HSE06 + SOC predicts that p-type transport in barium gold phosphide (BaAu2P4) (Fddd, no. 70) has a Seebeck coefficient S at T = 600 K and doping concentration 1e+18 cm⁻³ of 583 μV/K, a Seebeck coefficient S at T = 600 K and doping concentration 1e+19 cm⁻³ of 390 μV/K, a Seebeck coefficient S at T = 600 K and doping concentration 1e+20 cm⁻³ of 194 μV/K and a Seebeck coefficient S at T = 600 K and doping concentration 1e+21 cm⁻³ of 42 μV/K.
HSE06 + SOC predicts that electrons as charge carriers in inverse spinel Zn2SnO4 (Imma, no. 74) has a Seebeck coefficient S at T = 600 K and doping concentration 1e+18 cm⁻³ of -411 μV/K, a Seebeck coefficient S at T = 600 K and doping concentration 1e+19 cm⁻³ of -220 μV/K and a Seebeck coefficient S at T = 600 K and doping concentration 1e+20 cm⁻³ of -74 μV/K.
HSE06 + SOC gives electrons as charge carriers in ZnGeSe2 (P3m1, no. 156) a Seebeck coefficient S at T = 600 K and doping concentration 1e+18 cm⁻³ of -553 μV/K, a Seebeck coefficient S at T = 600 K and doping concentration 1e+19 cm⁻³ of -358 μV/K, a Seebeck coefficient S at T = 600 K and doping concentration 1e+20 cm⁻³ of -192 μV/K and a Seebeck coefficient S at T = 600 K and doping concentration 1e+21 cm⁻³ of -91 μV/K.
r²SCAN + SOC gives p-type transport in LaTeCl (P4/nmm, no. 129) (remark: The undoped crystal's own electrons and holes change the coefficient by 10 μV/K or more up to 10¹⁹ per cm³ at 900 K, and the second set's often at heavier doping and lower temperature too. Those values hang on the gap, and on giving electrons and holes the same relaxation time. r2SCAN usually makes a gap too narrow. HSE06 gives these bands a gap of 0.89 eV) a Seebeck coefficient S at T = 600 K and doping concentration 1e+18 cm⁻³ of 583 μV/K, a Seebeck coefficient S at T = 600 K and doping concentration 1e+19 cm⁻³ of 392 μV/K, a Seebeck coefficient S at T = 600 K and doping concentration 1e+20 cm⁻³ of 206 μV/K and a Seebeck coefficient S at T = 600 K and doping concentration 1e+21 cm⁻³ of 64 μV/K.
HSE06 + SOC gives p-type transport in CaMgSiO4 olivine a Seebeck coefficient S at T = 600 K and doping concentration 1e+18 cm⁻³ of 827 μV/K, a Seebeck coefficient S at T = 600 K and doping concentration 1e+19 cm⁻³ of 628 μV/K, a Seebeck coefficient S at T = 600 K and doping concentration 1e+20 cm⁻³ of 430 μV/K and a Seebeck coefficient S at T = 600 K and doping concentration 1e+21 cm⁻³ of 237 μV/K.
HSE06 + SOC gives p-type transport in Cd5TeS4 (I-4m2, no. 119) a Seebeck coefficient S at T = 600 K and doping concentration 1e+18 cm⁻³ of 648 μV/K, a Seebeck coefficient S at T = 600 K and doping concentration 1e+19 cm⁻³ of 452 μV/K, a Seebeck coefficient S at T = 600 K and doping concentration 1e+20 cm⁻³ of 271 μV/K and a Seebeck coefficient S at T = 600 K and doping concentration 1e+21 cm⁻³ of 92 μV/K.
HSE06 + SOC predicts that electrons in Pb2ZrTiO6 (R3m) has a Seebeck coefficient S at T = 600 K and doping concentration 1e+18 cm⁻³ of -612 μV/K, a Seebeck coefficient S at T = 600 K and doping concentration 1e+19 cm⁻³ of -415 μV/K, a Seebeck coefficient S at T = 600 K and doping concentration 1e+20 cm⁻³ of -233 μV/K and a Seebeck coefficient S at T = 600 K and doping concentration 1e+21 cm⁻³ of -117 μV/K.
r²SCAN + SOC predicts that holes in Ag2HfF6 (P-62m) (remark: The holes are so heavy that they may hop rather than move in bands, which the calculation assumes) has a Seebeck coefficient S at T = 600 K and doping concentration 1e+18 cm⁻³ of 867 μV/K, a Seebeck coefficient S at T = 600 K and doping concentration 1e+19 cm⁻³ of 668 μV/K, a Seebeck coefficient S at T = 600 K and doping concentration 1e+20 cm⁻³ of 470 μV/K and a Seebeck coefficient S at T = 600 K and doping concentration 1e+21 cm⁻³ of 276 μV/K.
HSE06 + SOC predicts that p-type transport in cubic HfO2 (Fm-3m, no. 225) has a Seebeck coefficient S at T = 600 K and doping concentration 1e+18 cm⁻³ of 715 μV/K, a Seebeck coefficient S at T = 600 K and doping concentration 1e+19 cm⁻³ of 517 μV/K, a Seebeck coefficient S at T = 600 K and doping concentration 1e+20 cm⁻³ of 321 μV/K and a Seebeck coefficient S at T = 600 K and doping concentration 1e+21 cm⁻³ of 144 μV/K.
r²SCAN + SOC gives holes in MgB12C2 (C2/c) a Seebeck coefficient S at T = 600 K and doping concentration 1e+18 cm⁻³ of 686 μV/K, a Seebeck coefficient S at T = 600 K and doping concentration 1e+19 cm⁻³ of 488 μV/K, a Seebeck coefficient S at T = 600 K and doping concentration 1e+20 cm⁻³ of 294 μV/K and a Seebeck coefficient S at T = 600 K and doping concentration 1e+21 cm⁻³ of 124 μV/K.
r²SCAN + SOC predicts that electrons in CaC2-III (C2/m) has a Seebeck coefficient S at T = 600 K and doping concentration 1e+18 cm⁻³ of -582 μV/K, a Seebeck coefficient S at T = 600 K and doping concentration 1e+19 cm⁻³ of -384 μV/K, a Seebeck coefficient S at T = 600 K and doping concentration 1e+20 cm⁻³ of -196 μV/K and a Seebeck coefficient S at T = 600 K and doping concentration 1e+21 cm⁻³ of -60 μV/K.
HSE06 + SOC gives p-type transport in magnesium mercury sulfide (Mg4HgS5) (R3m, no. 160) a Seebeck coefficient S at T = 600 K and doping concentration 1e+18 cm⁻³ of 618 μV/K, a Seebeck coefficient S at T = 600 K and doping concentration 1e+19 cm⁻³ of 420 μV/K, a Seebeck coefficient S at T = 600 K and doping concentration 1e+20 cm⁻³ of 221 μV/K and a Seebeck coefficient S at T = 600 K and doping concentration 1e+21 cm⁻³ of 47 μV/K.